crystal	symmetry	system	functional	remark	result	experimental value
the reaction cyclo[CH2CH2CH2CH2CH2]* → cyclo[CH2CH2CH2CH2CH]* + H* on Ru(10-15)	-	-	harmonic transition-state theory on optB88-vdW//rev-vdW-DF2	the same calculation in rev-vdW-DF2 missed its lab check on barriers	log10 of the forward rate constant in s⁻¹ (200 °C) 10.8; log10 of the forward rate constant in s⁻¹ (300 °C) 11.1; log10 of the forward rate constant in s⁻¹ (400 °C) 11.3; log10 of the backward rate constant in s⁻¹ (300 °C, per site at unit coverages) 5.8; log10 of the reaction probability per collision from the gas (300 °C) 0.0	-
ZB indium(III) arsenide	-	F interstitial, charge state -1, free-carrier scattering neglected	r2SCAN + T-matrix and Boltzmann transport	this method missed its lab check on dopants that give free carriers; the defect's scattering is probably a little low; the host's gap nearly or wholly closes in this functional	threshold defect concentration (lowering the lattice thermal conductivity at 300 K by 10%) 1.7e+19 cm⁻³; threshold defect concentration (lowering the lattice thermal conductivity at 300 K by 50%) 3.4e+20 cm⁻³	-
bare Cu(111)	-	reaction Ru(EtCp)(NC4H4) → Ru(EtCp)* + NC4H4* (Ru(EtCp)(NC4H4) = (ethylcyclopentadienyl)(pyrrolyl)ruthenium), 0.88 nm² cell	optB88-vdW//r2SCAN+rVV10	r2SCAN+rVV10 missed its lab check on barriers; a lower, reacted state exists; crowded by its periodic images	activation barrier (from the adsorbed state) 1.32 eV	-
substitutional Y on the Hf site with a paired O vacancy at the 180° domain boundary on the (010) plane in polar Pca2₁ Hf0.5Zr0.5O2	-	tetragonal pattern: kept, polar layers: in register, cation order: alternating planes along c, defect charge: +1, positions in nonpolar parent cell: (0, 0, 0) and (-0.25, -0.25, 0.25), O site coordination: 3, wall area per defect: 53 Å², wall motion path: O stays in its cation tetrahedron	r2SCAN+rVV10	not checked against measurements	barrier for the same area of wall without the defect 0.141 eV	-
LiCo6Ge6	P6/mmm	r2SCAN lattice parameters and atomic positions	LAK + Boltzmann transport with a constant mean free path	the same calculation in r2SCAN missed its lab check; the mean Hall coefficient's sign depends on the scattering that is assumed; so anisotropic that a polycrystal's value can lie far from the mean	ordinary weak-field Hall coefficient at 295 K (negative if electron-like) (field along a) 1.04 ×10⁻¹⁰ m³/C; ordinary weak-field Hall coefficient at 295 K (negative if electron-like) (field along c) -1.53 ×10⁻¹⁰ m³/C; ordinary weak-field Hall coefficient at 295 K (negative if electron-like) (averaged over directions) 0.183 ×10⁻¹⁰ m³/C	-
[Co(C3H6NO2)(H2O)4]+ in water	-	octahedral, quartet, ligand bound by 1 amine N and 1 carboxyl O; ligand, in any protonation state: L-alaninate	ωB97M-V/SMD//B3LYP-D4 with no outer waters	-	Wiberg bond order from Co to the ligand's carboxyl O 0.20; Wiberg bond order from Co to the ligand's amine N 0.22; lowest Wiberg bond order from Co to water 0.14; highest Wiberg bond order from Co to water 0.15	-
ZrSi2-type LuGe2	-	-	DFT (r2SCAN)	not checked against measurements	electron-phonon coupling constant λ 0.634; transport electron-phonon coupling constant λ_tr (along a) 0.742; transport electron-phonon coupling constant λ_tr (along b) 0.638; transport electron-phonon coupling constant λ_tr (along c) 0.716; logarithmic average phonon energy ω_log 13.4 meV	-
4H-silicon carbide	-	N substitutional on C complexed with a Si vacancy, 4H polytype, charge -3, on the Si site with 4 C at 1.88 to 1.89 Å and the C site with 4 Si at 1.88 to 1.90 Å, atom: Si with 1 N at 1.76 Å and 3 C at 1.88 to 1.90 Å, 1.8 Å from the defect	r2SCAN ΔSCF	such values missed their lab check; the frozen core may make Si's shifts 10 to 20% too large	core-level Si 2p binding-energy shift (relative to the same site in the perfect crystal) -0.66 eV; core-level Si 2p binding-energy shift (relative to the mean over Si's sites in the perfect crystal) -0.64 eV; initial-state part of the Si 2p shift (relative to the same site in the perfect crystal) -0.75 eV; final-state (screening) part of the Si 2p shift (relative to the same site in the perfect crystal) 0.09 eV	-
aqueous-phase deprotonation reaction [MoO(OH)(H2O)4]²⁺ → [MoO(OH)2(H2O)3]⁺ + H⁺	-	-	ωB97M-V/SMD//B3LYP-D4 with no outer waters and a literature proton hydration energy	this method missed its lab check; the method's mean absolute error on like measurements is 4.1 log units	pKa at 25 °C -8.5; standard Gibbs energy of reaction at 25 °C -48.3 kJ/mol	-
platinum silicide	Pnma	free-standing 0.64 nm diameter [100] nanowire, Pt6Si6 per period, 12 atoms in total	DFT (r2SCAN)	partly reconstructed from the ideal cut	calculated band gap 0.33 eV	undoped PtSi (B31, Pnma): band gap = 0 eV (a metal, no gap)
In3 cluster adsorbed on graphene	-	most stable isomer lying flat on the surface	r2SCAN+rVV10	-	shortest In-In distance within the cluster 3.09 Å; shortest distance to a surface C atom 2.94 Å; net Bader charge on the cluster 0.68 e; net Hirshfeld spin moment on the cluster 1.5 μB; adhesion energy against the free cluster frozen in this shape (positive if bound) 0.68 eV	-
metallic rhodium	Fm-3m	interstitial C at the 1/2⟨110⟩ 60° dislocation, Burgers vector b = 1/2⟨110⟩, ξ = ⟨110⟩, glide on (111), linear defect density of 1 per 8.0 Å	DFT (PBEsol)	-	distance from C to its nearest atom (in the bulk) 1.99 Å; Löwdin charge of C (in the bulk) -0.59 e	-